{"formula": "zinc-blende GaP", "sg": "F-43m", "case": "Cl on P's site, neutral, Cl relaxed off the site", "xc": "DFT (PBEsol)", "remark": "rough, as an atom is too loosely held to be harmonic", "Cl–Ga stretching force constant for the 2 nearest Ga atoms among the neighbors of Cl and of its initial site [eV/Å²]": 2.5, "Cl–Ga bond-stretching force constant (3rd to 4th closest Ga atoms among the neighbours of Cl and of its original site) [eV/Å²]": 1.0}